DFT results

Sm₂NiGa₉Ge₂ (space group #129) | r²SCAN | volume-normalized absorption cross section of a small nanosphere in water (400–700 nm): 10 μm²/μm³ | volume-normalized absorption cross section of a small nanosphere in water (700–1350 nm): 3.4 μm²/μm³
CrB-type vanadium monoboride | r²SCAN | volume-normalized absorption cross section of a small nanosphere in water (400–700 nm): 13 μm²/μm³ | volume-normalized absorption cross section of a small nanosphere in water (700–1350 nm): 4.5 μm²/μm³